Simulation summary

formula	symmetry	system	theory	remark	surface energy [J/m²]
ordered Hg0.5Cd0.5AsP	P41	(113)-oriented surface	r²SCAN	perhaps lowered by a distortion	0.5
CsZnInAs2	I-4m2	(001) surface	r2SCAN+rVV10	may be polar	0.8
YHfN2Cl	P3m1	(0001) surface	r²SCAN	may be polar	0.4
Cs3LiZnSe2I2	I-4m2	(110)-oriented surface	r²SCAN	-	0.2
TiNbN2	P63/mmc	(10-10) surface	r²SCAN	-	2.0
TiSnO4	Pbca	(010)-oriented surface	r²SCAN	-	1.2
tricalcium dinitride	C2/m	(100)-oriented surface	r²SCAN	-	0.8
LaCuTeSe	P21/c	(011)-oriented surface	r2SCAN+rVV10	-	0.7